According to HSE06-D3(BJ)//r2SCAN+rVV10, the ligand transfer F* + ZrCl4 → Cl* + ZrFCl3, which hands Cl to a top Zn atom (originally bonded to 4 F and 1 O) on surface-fluorinated wurtzite ZnO(10-10), θ(F) = 11.9 nm⁻² (surface area of 1.34 nm² per cell) (remark: not checked against measurements; the surface is metastable, as it has a lower form) has an energy of the lowest-energy bound state located relative to the separated reactants of -2.79 eV and a reaction energy from the deepest bound state found to the separated products of 1.97 eV. At the HSE06-D3(BJ)//r2SCAN+rVV10 level, the ligand transfer F* + AlCl2(CH3) → Cl* + AlFCl(CH3), which hands Cl to a top Zn atom (originally bonded to 5 F) on (110) ZnF2 surface (surface area of 1.65 nm² per cell) (remark: not checked against measurements) shows an energy of the lowest-energy bound state located relative to the separated reactants of -3.16 eV and a reaction energy from the deepest bound state found to the separated products of 2.69 eV. According to rev-vdW-DF2//r2SCAN+rVV10, the ligand transfer F* + TiCl4 → Cl* + TiFCl3, which hands Cl to a top Cd atom (originally bonded to 7 F) on (111) CdF2 surface (surface area of 1.50 nm² per cell) (remark: not checked against measurements) has an energy of the lowest-energy bound state located relative to the separated reactants of -1.90 eV and a reaction energy from the deepest bound state found to the separated products of 0.96 eV. At the rev-vdW-DF2//r2SCAN+rVV10 level, the ligand transfer F* + AlCl3 → Cl* + AlFCl2, which hands Cl to the added Al atom (originally bonded to 5 F) on α-AlF3(01-12) with one added AlF3 unit (1.92 nm² cell) (remark: not checked against measurements) shows an energy of the lowest-energy bound state located relative to the separated reactants of -2.38 eV and a reaction energy from the deepest bound state found to the separated products of 2.45 eV. At the r2SCAN+rVV10 level, the ligand transfer F* + AlCl(CH3)2 → Cl* + AlF(CH3)2, which hands Cl to a top Ni atom (originally bonded to 5 F) on (110) NiF2 surface (surface area of 1.20 nm² per cell) (remark: not checked against measurements) shows an energy of the lowest-energy bound state located relative to the separated reactants of -2.90 eV. According to r2SCAN+rVV10, the ligand transfer F* + SnCl4 → Cl* + SnFCl3, which hands Cl to a top Hf atom (originally bonded to 5 F and 3 O) on fluorine-terminated m-HfO2(-111) with a F surface density of 18.3 nm⁻² (surface area of 1.31 nm² per cell) (remark: not checked against measurements; the starting site has a lower form; the surface is metastable, as it has a lower form) has an energy of the lowest-energy bound state located relative to the separated reactants of -0.76 eV and a reaction energy from the deepest bound state found to the separated products of 1.51 eV. According to ωB97M-V//r2SCAN+rVV10, the ligand transfer F* + HI → I* + HF, which hands I to a top La atom (originally bonded to 9 F) on (0001) LaF3 surface (surface area of 1.33 nm² per cell) (remark: not checked against measurements) has an energy of the lowest-energy bound state located relative to the separated reactants of -0.84 eV. According to ωB97M-V//r2SCAN+rVV10, the ligand transfer F* + SiHCl(CH3)2 → H* + SiFCl(CH3)2, which hands H to a top Al atom (originally bonded to 2 O and 2 F) on fluorinated α-Al2O3 (0001) surface with an F coverage of 10.2 nm⁻² (surface area of 1.37 nm² per cell) (remark: not checked against measurements; the starting site has a lower form) has an energy of the lowest-energy bound state located relative to the separated reactants of -0.70 eV and a reaction energy from the deepest bound state found to the separated products of 0.91 eV. According to r2SCAN+rVV10, the ligand transfer F* + Al(CH3)3 → CH3* + AlF(CH3)2, which hands CH3 to a top Hf atom (originally bonded to 6 F; already with 1 CH3 in place of as many F) on (100) HfF4 surface (surface area of 1.52 nm² per cell) (remark: not checked against measurements) has an energy of the lowest-energy bound state located relative to the separated reactants of -1.57 eV. According to ωB97M-V//r2SCAN+rVV10, the ligand transfer F* + BCl3 → Cl* + BFCl2, which hands Cl to the added Zr atom (originally bonded to 6 F) on β-ZrF4(100) slab with one ZrF4 unit added (surface area of 1.54 nm² per cell) (remark: not checked against measurements) has an energy of the lowest-energy bound state located relative to the separated reactants of -0.88 eV and a reaction energy from the deepest bound state found to the separated products of 0.55 eV. According to rev-vdW-DF2//r2SCAN+rVV10, the ligand transfer F* + SiHCl(CH3)2 → Cl* + SiHF(CH3)2, which hands Cl to a top Pb atom (originally bonded to 7 F) on (111)-oriented β-PbF2 surface (surface area of 1.35 nm² per cell) (remark: not checked against measurements) has an energy of the lowest-energy bound state located relative to the separated reactants of -0.82 eV.